Calculated properties

oxygen vacancy near the SiO2/Si(110) interface, 3.4 Å into the amorphous SiO2 from interface 2, at a site bonded to 2 Si | HISS (remark: one site in one model; shallow levels aren't counted) | most stable charge state over the full Si bandgap 0.00 e